Crystal	Space group	System	Functional	Result
Cu₂SO₄	No. 70	-	r2SCAN+rVV10	rms vibrational amplitude of copper along a single axis at T = 298 K 0.133 Å; rms vibrational amplitude of sulfur along a single axis at T = 298 K 0.094 Å; rms vibrational amplitude of oxygen along a single axis at T = 298 K 0.131 Å
CoSbAsO₆	No. 163	calculated at 600 K	r2SCAN+U	median free path ℓ of the phonons that carry heat 21 nm; median velocity of the phonons responsible for heat conduction 3.4 km/s; median relaxation time of heat-carrying phonons 5.5 ps